Simulation summary

formula; case; method; remark; electrode ε_2 (lower principal value, matched to film, tensile +) [%]; principal strain ε_max of the electrode constrained to the film lattice (negative if compressive) [%]
a shorted capacitor of tetragonal (P4mm) PbZr0.5Ti0.5O3 (001) between Ir(001) electrodes; 17 cation planes thick, ending in PbO, ordered alloy, fcc Ir strained to fit the film, abrupt single-domain model; r2SCAN+rVV10; not checked against measurements; 3.7; 3.7
(0001)-oriented wurtzite GaN between short-circuited nitrogen-terminated VN(111) electrodes; 8 cation planes thick, rock-salt VN strained to fit the film, abrupt single-domain model; r2SCAN+rVV10; not checked against measurements; -3.2; -3.2